Task: estimate the optB88-vdW result for Cd4SnSiO8 (P2/m) (under an applied pressure of 3 GPa).
Answer: computed direct band gap 0.684 eV

Q: What does HSE06 give for Mg3Al2P4 (C2/c) (under an applied pressure of 3 GPa)?
A: The computed direct band gap is 2.110 eV and the median energy of optical transitions is 5.423 eV.

Task: estimate the r²SCAN+SOC result for MgZrF6 (magnesium hexafluorozirconate) (P4/mmm) (+2.4% equibiaxial strain in (001), other strain components zero).
Answer: computed direct band gap 0.697 eV

Q: What does HSE06 give for LiHf2N3 (P-3m1)?
A: The computed direct band gap is 3.803 eV and the hole effective mass (harmonic mean over directions) is 0.720 mₑ.